180° domain wall of (010) orientation in HfO2 in its polar orthorhombic Pca2_1 structure, with the tetragonal pattern reversed and the polar layers shifted by half a cell, strained across the polar axis by 0% along a and +3% along b
functional: DFT (PBEsol)
remark: not checked against measurements
polarization change across the domain wall, O staying in its cation tetrahedron: 100.6 μC cm⁻²